| crystal | space group | functional | remark | heat of formation [eV per atom] |
|---|---|---|---|---|
| SnBi3AsS7 | Cm | DFT-r2SCAN | doubtful: it includes the strain energy of another functional's geometry | -0.32 |